DFT results

Within PET-OMat-S (machine-learned potential), CsVAs2O7 [C2] (ε_biax = +3% in the (010) plane) is found to have a mean atomic volume of 20.7 A^3/atom. Rb2TiWN4 [I-4] (ε_biax = +2% in the (001) plane) was studied in PBEsol, where its mean atomic volume equals 18.7 A^3/atom. K2TlInSb2 [Cm] was studied in PBEsol, where its mean atomic volume equals 36.2 A^3/atom. Ti3TaC3 [Cmcm] (ε_biax = +0.8% in the (010) plane) was studied in r2SCAN, where its mean atomic volume equals 11.7 A^3/atom. BaSrTi2O6 [P4mm] (ε_biax = -0.8% in the (001) plane) was studied in PBEsol, where its mean atomic volume equals 12.1 A^3/atom. Within r2SCAN, Nb5CuAl4 [P4/mmm] is found to have a mean atomic volume of 16.3 A^3/atom. ZrTaCrC [P-6m2] was studied in PET-OMat-S (machine-learned potential), where its mean atomic volume equals 14.6 A^3/atom. Within HSE06, MnNi3Te2Se2 [Cmm2] is found to have a mean atomic volume of 20.5 A^3/atom. PdNiGe2 [P2_1/m] (pressurized to 12 GPa) was studied in SevenNet-0 (machine-learned potential) (remark: doubtful: it relaxed to a cell whose proportions differ from the given one's by over 8%), where its mean atomic volume equals 14.0 A^3/atom. Ti3VRu2Si4 [Amm2] (-1.5% uniaxial strain along [010]) was studied in PBEsol, where its mean atomic volume equals 13.9 A^3/atom. Within MACE-MPA-0 (machine-learned potential), Mg7Se5Te2 [R3m] is found to have a mean atomic volume of 29.0 A^3/atom. Within PBEsol, BaRu2SiP [I4mm] (uniaxial strain ∥ [001]: -3%) is found to have a mean atomic volume of 18.9 A^3/atom.